crystal & symmetry & case & functional & phonon frequency below which 50% of the heat is carried for a grain size of 100 nm [cm-1] & phonon frequency below which 90% of the heat is carried for a grain size of 100 nm [cm-1] \\
\hline
BaHgO$_{2}$ & #166 & at T = 300 K & r2SCAN & 39 & 116 \\
CrMoSe$_{4}$ & #187 & at T = 300 K & r²SCAN+rVV10 & 82 & 129 \\
2-MnP$_{4}$ & - & at T = 600 K & r2SCAN & 177 & 296 \\
Sb$_{3}$O$_{4}$Cl & #13 & at T = 300 K & r2SCAN & 51 & 340 \\
Ca$_{2}$AlNbO$_{6}$ & #14 & at T = 600 K & r2SCAN & 103 & 403 \\
Ti(IO$_{3}$)$_{4}$ & #2 & at T = 300 K & r²SCAN+rVV10 & 59 & 333 \\
CrMoO$_{3}$ & #148 & at T = 600 K & r²SCAN+U & 109 & 244 \\
Cu$_{2}$Te$_{2}$O$_{5}$Br$_{2}$ & #81 & at T = 600 K & r2SCAN & 29 & 238 \\